r2SCAN gives Pt<sub>5</sub>Rh<sub>5</sub>V<sub>2</sub> (C2/m) an elastic tensor component C<sub>44</sub> of 179 GPa, an elastic tensor component C<sub>55</sub> of 161 GPa, an elastic tensor component C<sub>66</sub> of 169 GPa, an elastic tensor component C<sub>15</sub> of -4.9 GPa, an elastic tensor component C<sub>25</sub> of 3.1 GPa and an elastic tensor component C<sub>35</sub> of -9.3 GPa.